With r2SCAN+rVV10, we obtain for the (11-20) surface of VFeSb (space group P63/mmc) (8.7 Å film) (remark: doubtful: it includes the strain energy of another functional's geometry) a γ_surf of 1.1 J m⁻². With DFT-r2SCAN, we obtain for the (110) surface of PdAu2Sn4 (space group C2/m) (3.9 Å film) a γ_surf of 0.7 J m⁻². Calculations on the (001) facet of Ca-Ir-Cu compound Ca4IrCu (space group C2/c) (t_film = 8.0 Å) with DFT-PBEsol yield a γ_surf of 0.7 J m⁻². Calculations on the (110) surface of Al2SbBi (space group I-42d) (17.7 Å film) with r2SCAN+rVV10 yield a γ_surf of 0.7 J m⁻². With AM05, we obtain for the (010) facet of La-Fe-Ag compound La5FeAg2 (space group Pbam) (t_film = 18.3 Å) (remark: doubtful: it includes the strain energy of another functional's geometry) a γ_surf of 0.9 J m⁻². With PET-OMat-S (machine-learned potential), we obtain for the (100) surface of PtPd4Ni4 (space group I4/mmm) (8.0 Å film) a γ_surf of 1.8 J m⁻². With vdW-DF-cx, we obtain for the (110) facet of V-W-Cr compound VW2Cr3 (space group P4/mmm) (t_film = 8.4 Å) (remark: doubtful: it includes the strain energy of another functional's geometry) a γ_surf of 3.7 J m⁻². With PET-OMAD-S (machine-learned potential), we obtain for the (100) facet of Mg-Ta-Rh compound MgTaRh2 (space group I4/mmm) (t_film = 8.4 Å) a γ_surf of 1.9 J m⁻². With HISS, we obtain for the (100) facet of Mg-Pt-In compound MgPt2In (space group I4/mmm) (t_film = 8.3 Å) (remark: doubtful: it includes the strain energy of another functional's geometry) a γ_surf of 1.3 J m⁻². Calculations on the (100) facet of tungsten tantalum arsenide (WTaAs3) (space group C2/m) (t_film = 22.1 Å) with DFT-HSE06 (remark: doubtful: it includes the strain energy of another functional's geometry) yield a γ_surf of 0.7 J m⁻². With PET-OMat-S (machine-learned potential), we obtain for the (100) surface of Al2TeSe4 (space group I4/m) (11.2 Å film) a γ_surf of 0.2 J m⁻². With DFT-HSE06, we obtain for the (110) facet of Sc-Hf-In compound Sc2HfIn3 (space group P4/mmm) (t_film = 8.9 Å) (remark: doubtful: it includes the strain energy of another functional's geometry) a γ_surf of 1.1 J m⁻². With DFT-r2SCAN, we obtain for the (100) facet of Y-Rh-Zn compound Y2Rh2Zn (space group C2/c) (t_film = 19.1 Å) a γ_surf of 1.4 J m⁻². Calculations on the (100) facet of barium ruthenium iridium germanide (BaRuIrGe2) (space group I-4m2) (t_film = 8.5 Å) with HISS (remark: doubtful: it includes the strain energy of another functional's geometry) yield a γ_surf of 1.5 J m⁻². With DFT-r2SCAN, we obtain for the (11-20) facet of Nb3TiCN3 (space group R3m) (t_film = 6.2 Å) (remark: doubtful: it includes the strain energy of another functional's geometry) a γ_surf of 2.7 J m⁻². Calculations on the (110) facet of Ta-Pd-Cu compound TaPd2Cu (space group P4/mmm) (t_film = 8.0 Å) with DFT-r2SCAN yield a γ_surf of 2.1 J m⁻².